compound  symmetry  case  functional  remark  result
gas-phase reaction TaF4Cl → TaF4 + Cl  -  -  a collision-limit estimate on PBE0-D3(BJ)  not checked against measurements  log10 of an upper bound on the high-pressure rate constant in s⁻¹ (200 °C) -28.4; log10 of an upper bound on the high-pressure rate constant in s⁻¹ (300 °C) -20.5; log10 of an upper bound on the high-pressure rate constant in s⁻¹ (400 °C) -14.9
cobalt silicide (CoSi₂)  Fm3̄m  suspended (111)-oriented film, 2.97 nm in thickness,, 29-layer slab, Si-terminated on both sides, outermost Si–Si interlayer spacing 1.53 Å before relaxation, transport along [101̄] at 300 K  RPBE on rescaled r2SCAN geometries  not checked against measurements  ballistic conductance per width 27.9 G₀/nm; ballistic conductance per cross-sectional area 0.719 ×10¹⁵ S/m²; ratio to the bulk's ballistic conductance per area 0.918; ratio to the bulk's conductivity (at the same constant relaxation time) 0.737
interstitial H in amorphous In-Ga-Sn oxide (In:Ga:Sn = 4:1:1)  -  155-atom sample no. 1  DD-PBE0 + transition-state theory with r2SCAN prefactors  a learned potential made the glass; the activation energy is too high, to judge by measurements  log10 of the defect's diffusivity in cm²/s (charge +1, at 100 °C) -19.6; log10 of the defect's diffusivity in cm²/s (charge +1, at 200 °C) -15.9; log10 of the defect's diffusivity in cm²/s (charge +1, at 300 °C) -13.4; log10 of the defect's diffusivity in cm²/s (charge +1, at 400 °C) -11.7
bare C54-TiSi₂(001) slab  -  MoCl5 adsorbed on a full inhibitor layer of (dimethylamino)trimethylsilane (bound by SiMe3(NMe2) → SiC3H9* + C2H6N*; 1.3 per nm²), less one molecule per cell,, simulation cell cross-section 1.57 nm²  transition-state theory on optB88-vdW//r2SCAN+rVV10  not checked against measurements; the inhibitors move aside, over an unknown barrier; the slab has a lower form; with estimated vibrations  Arrhenius activation energy of molecular desorption (400 °C) 7.15 eV; log10 of the rate constant of molecular desorption in s⁻¹ (250 °C) -49.6; log10 of the rate constant of molecular desorption in s⁻¹ (400 °C) -34.2; log10 of the rate constant of molecular desorption in s⁻¹ (550 °C) -24.4
bare AlN(10-10)  -  etch step *NH2 + *NH → *N + NH3(g) (NH3 forming from NH2 and a neighbouring NH; once the site has reacted with 3 HF), 0.93 nm² cell  RPBE//r2SCAN+rVV10  not checked against measurements; a better way to the gas may need less  desorption energy of the gaseous product 1.15 eV
indium gallium zinc oxide (InGaZnO₄)  P2/m  zinc on the gallium site, ordered cation arrangement, net magnetization 2 μB (q = +1), 1 μB (q = 0), local-minimum rather than ground-state structure for q = +1  DD-r2SCAN + one-dimensional multiphonon theory with HSE06 coupling  from an extrapolated curve; near or past the s-wave limit, so it only shows fast capture; such values missed their lab check badly, and real capture can be far faster  direct multiphonon capture cross-section at 300 K (hole capture at charge 0) 2.7e-14 cm²
Pb-substituted m-phase ZrO₂ (P21/c) with a Pb cation fraction of 9.38% and a compensating O-vacancy fraction of 4.69%  -  σ = 0, single SQS configuration, Zr₂₉Pb₃O₆₁  LDA  not checked against measurements  shortest edge of the pseudocubic cell 5.037 Å; middle edge of the pseudocubic cell 5.230 Å; longest edge of the pseudocubic cell 5.241 Å
epitaxial Co strained to the in-plane lattice of V(100)  -  -  RPBE  the same calculation in r2SCAN+rVV10 missed its lab check on wetting; the slab's magnetism may be an artefact  energy per atom to add monolayer 1 from the unstrained bulk metal (negative if it wets) -0.29 eV; energy per atom to add monolayer 2 from the unstrained bulk metal 0.17 eV; energy per atom to add monolayer 3 from the unstrained bulk metal 0.02 eV; change in surface energy from the first monolayer, against the bulk metal -0.51 J/m²; binding energy per atom of the first monolayer against free atoms (positive if bound) 4.64 eV; energy per atom to bury the first monolayer under the substrate's top layer 0.22 eV